According to PBE, Lu substituting for Y (Lu_{Y}) in C15 Al2Y (1 out of 8) has a substitution energy of 0.20 eV. According to PBE, Si substituting for Ga (Si_{Ga}) in a sheet of GaSe (in-plane εxx = εyy = +2%, 1/18 substitution) (remark: doubtful) has a work function of 3.76 eV. At the revPBE level, ZrHfO4 [I-4m2] shows a calculated smallest direct gap of 4.215 eV. At the revPBE level, a (100)-oriented surface of HfSiO4 [Pmn2_1] (4.5-Å-thick slab) (remark: doubtful: it includes the strain energy of another functional's geometry) shows a surface energy of 1.29 J/m². According to RPBE, a (100) film of W2MoSi6 (about 12 Å thick ({112} on the underlying tetragonal axes), with Ge for the outermost Si) has a density of states within about 0.2 eV of the Fermi level of 0.353 states/eV per atom. According to PBEsol, Pb3Se2Te [I4/mmm] has an energy of formation of -0.46 eV per atom. At the PBEsol level, NiCo2Si6 [P-3m1] shows a density of states within about 0.2 eV of the Fermi level of 0.225 states/eV per atom. At the PBE level, ZnCdSb3I [Cc] (remark: doubtful) shows a hole mass (harmonic mean over directions) of 0.595 m_e.